GGA-PBEsol gives Fe2Ge in I4/mmm, #139 (remark: without LO-TO splitting) a maximum zone-center phonon frequency (no LO-TO splitting) of 256 cm^-1.
r²SCAN predicts that the (110) surface of MgTaNi2 in P4/mmm (4.3 Å film) has a N(E) within ~0.2 eV of EF of 0.744 states/eV per atom.
r²SCAN+rVV10 predicts that a freestanding sheet of CrTe2I in C2/m, #12 (1 layer) has a largest on-site spin moment of 3.326 Bohr magnetons.
r²SCAN gives a neutral Se vacancy (next to 2 Mg and 2 Mn) in Mg2MnSe3 in Cm (30-atom cell) (remark: not the ground state) a net magnetic moment of the simulation cell (spin only) of 25 Bohr magnetons and a largest on-site spin moment of 4.479 Bohr magnetons.
BEEF-vdW gives the (001) surface plane of Mn (elemental manganese) in Cmcm, #63 (13.1 Å film) (remark: doubtful) a WF of 4.97 eV. When Mn (I-43m) is measured, the work function is 3.95 eV (approximate, photoelectric threshold).
r²SCAN predicts that the Cd_Cr defect in CrNa3H6 in R-3, #148 (1 in 7) has a unit-cell edge length a of 5.476 angstrom, a unit-cell parameter c of 13.21 angstrom, a doped-site bond distance d_avg, averaged over the 6 nearest neighbours of 1.909 angstrom and a relative variation of the volume per atom of 2.055 %.
GGA-PBEsol gives CuYS2 in P3m1, #156 an effective mass of electrons of 0.66 m_e.
PET-OMat-S+D3(BJ) (machine-learned potential) predicts that Rh2BaF12 in P-1, #2 has an atomic volume of 14.6 Å³/atom.
HSE12s gives the (100) surface plane of Fe4NbB2 in Cmmm, #65 (8.4 Å film) (remark: doubtful) a WF of 4.37 eV.
rSCAN predicts that WP in P-6m2 has a N(E) within ~0.4 eV of EF of 0.383 states/eV per atom.
DFT-LDA gives the (101) surface plane of ordered PbS0.5Se0.5 in P4/nmm, #129 (12.3 Å film) an electron affinity (EA) of 4.12 eV.
GGA-PBEsol predicts that the Ge_Al defect in ordered In0.5Al0.5S in Ima2, #46 (1 in 8) (remark: doubtful) has a ΔE_sub of 2.78 eV.
HSE predicts that the (11-20) surface plane of ScCsGeBr6 in P312, #149 (7.0 Å film) has a theoretical lowest direct band-gap energy E_dir of 4.278 eV.
rVV10 predicts that the Br_Se defect (3-fold site) in Sb3Se4 in R-3m, #166 (1 in 16) has a N(E) within ~0.4 eV of EF of 0.468 states/eV per atom.
GGA-PBEsol predicts that the (100) surface of LaZrAs in P4/nmm (10.4 Å film) has a surface energy per unit area of 1.38 J/m2.
r²SCAN gives a sheet of CoSb2O3Br2 a unit-cell edge length a of 5.205 angstrom, a lattice constant b of 8.221 angstrom and a thickness t measured between outermost atomic centres of 5.962 angstrom.
HSE predicts that the (010) surface of Ru3NiAl6 in Amm2 (6.5 Å film) (remark: doubtful: it includes the strain energy of another functional's geometry) has a surface energy per unit area of 2.01 J/m2.
r²SCAN gives the (10-10) surface plane of MnTl2GeCl6 in R-3, #148 (8.3 Å film) (remark: not the ground state; doubtful: it includes the strain energy of another functional's geometry) a surface energy per unit area of 0.11 J/m2.
SOGGA predicts that Ti3Ru2Rh in P4/mmm has a N(E) within ~0.4 eV of EF of 0.706 states/eV per atom.
r²SCAN predicts that ordered In3Se1.5S2.5 in Cm, #8 has a crystal density of 5.082 g cm⁻³, a mean nearest-neighbour distance of 2.623 angstrom, a unit-cell edge length a of 13.53 angstrom, a lattice constant b of 8.079 angstrom, a unit-cell parameter c of 7.883 angstrom and a β (conventional cell) of 124.6 °.
HISS gives CuAg7 in Fm-3m, #225 a N(E) within ~0.4 eV of EF of 0.220 states/eV per atom.
DFT-LDA gives the (100) surface plane of NiYP2 in I-4m2, #119 (3.8 Å film) a N(E) within ~0.2 eV of EF of 0.443 states/eV per atom.
r²SCAN gives Mg3BeS4 in I-42m, #121 an atomic volume of 20.3 Å³/atom.
SCAN predicts that the neutral Ar_i defect in PtSrPoO6 in P312, #149 (27-atom cell, from the pure elements) (remark: doubtful: it includes the strain energy of another functional's geometry) has an E_f of 2.46 eV.